* O vacancy with added S near the amorphous SiO₂/amorphous InGaZnO₄ interface, z = 0.8 Å into amorphous InGaZnO₄, with z = 0 at interface 1: r2SCAN meta-GGA (remark: one site in one model; the glass itself may hold the carrier; the passivant doesn't stay bonded at the defect; includes a wider rearrangement of the stack; an unsure charge correction; its depth differs with its charge; the same calculation in HSE06 missed its lab check) +6/0 CTL referenced to the VBM of amorphous InGaZnO₄ 1.19 eV